{"formula": "ZrMoN", "sg": "P4/nmm", "case": "(001) surface", "xc": "DFT-r2SCAN", "remark": "on (001), next to Zr", "kinetic barrier to dissociation of surface-bound CO2 with the r2SCAN meta-GGA [eV]": 1.42, "kinetic barrier to dissociative adsorption of CO2 gas with the r2SCAN meta-GGA [eV]": 0.719, "r2SCAN energy of CO2 fragments coadsorbed on neighboring sites [eV]": 0.36, "r2SCAN transition-state energy for CO2 dissociation [eV]": 0.72}
{"formula": "InBi", "sg": "F-43m", "case": "(110) surface", "xc": "DFT-r2SCAN", "remark": "on (110), C next to In, O to Bi and In", "kinetic barrier to dissociation of surface-bound CO2 with the r2SCAN meta-GGA [eV]": 1.95, "kinetic barrier to dissociative adsorption of CO2 gas with the r2SCAN meta-GGA [eV]": 1.809, "r2SCAN energy of CO2 fragments coadsorbed on neighboring sites [eV]": 1.61, "r2SCAN transition-state energy for CO2 dissociation [eV]": 1.81}
{"formula": "Th2Cu2Sn", "sg": "P4/mbm", "case": "(201) surface", "xc": "DFT-r2SCAN", "remark": "on (201), C next to Cu and Th, O to Th", "kinetic barrier to dissociation of surface-bound CO2 with the r2SCAN meta-GGA [eV]": 1.17, "r2SCAN transition-state energy for CO2 dissociation [eV]": -1.37}
{"formula": "ScFe6Sn6", "sg": "P6/mmm", "case": "(10-10) surface", "xc": "DFT-r2SCAN", "remark": "on the ScFe2Sn2 side of (10−10), C next to Fe, O to Fe and Sc", "kinetic barrier to dissociation of surface-bound CO2 with the r2SCAN meta-GGA [eV]": 0.67}
{"formula": "CeZn2Al2(112)", "sg": "I4/mmm", "xc": "DFT-r2SCAN", "remark": "on (112), next to Al and Ce", "kinetic barrier to dissociation of surface-bound CO2 with the r2SCAN meta-GGA [eV]": 0.54}
{"formula": "CaMg2Ni9(02-21)", "sg": "R-3m", "xc": "DFT-r2SCAN", "remark": "on (02−21), C next to Ni, O to Ca, Mg and Ni", "kinetic barrier to dissociation of surface-bound CO2 with the r2SCAN meta-GGA [eV]": 0.58, "r2SCAN transition-state energy for CO2 dissociation [eV]": -1.43}
{"formula": "PrZnAl(001)", "sg": "C2/m", "xc": "DFT-r2SCAN", "remark": "on (001), C next to Pr and Zn, O to Al and Pr", "kinetic barrier to dissociation of surface-bound CO2 with the r2SCAN meta-GGA [eV]": 0.84, "r2SCAN energy of CO2 fragments coadsorbed on neighboring sites [eV]": -1.47, "r2SCAN transition-state energy for CO2 dissociation [eV]": -1.04}
{"formula": "Pd8AuBi2(100)", "sg": "C2/m", "xc": "DFT-r2SCAN", "remark": "on (100), C next to Pd, O to Bi and Pd", "kinetic barrier to dissociation of surface-bound CO2 with the r2SCAN meta-GGA [eV]": 1.62, "kinetic barrier to dissociative adsorption of CO2 gas with the r2SCAN meta-GGA [eV]": 1.464, "r2SCAN energy of CO2 fragments coadsorbed on neighboring sites [eV]": 1.02, "r2SCAN transition-state energy for CO2 dissociation [eV]": 1.46}
{"formula": "Ba3Pd2Bi3(010)", "sg": "Cmcm", "xc": "DFT-r2SCAN", "remark": "on (010), C next to Ba, O to Ba and Bi", "kinetic barrier to dissociation of surface-bound CO2 with the r2SCAN meta-GGA [eV]": 1.96, "kinetic barrier to dissociative adsorption of CO2 gas with the r2SCAN meta-GGA [eV]": 0.594, "r2SCAN energy of CO2 fragments coadsorbed on neighboring sites [eV]": -0.23, "r2SCAN transition-state energy for CO2 dissociation [eV]": 0.59}
{"formula": "TlPb4Se5(001)", "sg": "I4/mmm", "xc": "DFT-r2SCAN", "remark": "on the TlSe side of (001), C next to Tl, O to Se", "kinetic barrier to dissociation of surface-bound CO2 with the r2SCAN meta-GGA [eV]": 3.43, "kinetic barrier to dissociative adsorption of CO2 gas with the r2SCAN meta-GGA [eV]": 3.285, "r2SCAN transition-state energy for CO2 dissociation [eV]": 3.29}
{"formula": "TaSiAs(001)", "sg": "P4/nmm", "xc": "DFT-r2SCAN", "remark": "on (001), C next to Ta, O to As", "kinetic barrier to dissociation of surface-bound CO2 with the r2SCAN meta-GGA [eV]": 2.36, "kinetic barrier to dissociative adsorption of CO2 gas with the r2SCAN meta-GGA [eV]": 2.256, "r2SCAN transition-state energy for CO2 dissociation [eV]": 2.26}